| crystal | symmetry | theory | remark | result |
|---|---|---|---|---|
| tetragonal RuHf10Sb5 | I422, No. 97 | r²SCAN | - | shear modulus G 61 GPa; Young's modulus (Y) 159 GPa |
| hexagonal Pb3Hf6C4(0001) | P6_3/mmc, No. 194 | PBEsol | - | WF 4.73 eV |
| hexagonal Ta2Zr3Si3C(0001) | P6_3/mcm, No. 193 | r²SCAN | - | WF 3.45 eV |
| tetragonal VZrSrGeO | P4/nmm, No. 129 | r²SCAN | - | bulk modulus B 110 GPa |
| orthorhombic Ru2TcTi3 | Cmmm, No. 65 | r²SCAN | - | magnetic moment per atom 0.00 μB per atom |
| tetragonal TiSrN2(001) | P4/nmm, No. 129 | r²SCAN | on (001), N next to Sr, H to N and Sr | dissociation barrier of adsorbed NH3 (r2SCAN) 0.20 eV; r2SCAN transition-state energy for NH3 dissociation -0.4 eV |
| monoclinic CuAgSb2Se4 | P2_1/m, No. 11 | r2SCAN+D4 | - | shear modulus G 16 GPa; Young's modulus (Y) 42 GPa |
| monoclinic HfAs2O7 | P2_1/c, No. 14 | r²SCAN | - | E_form -2.08 eV per atom |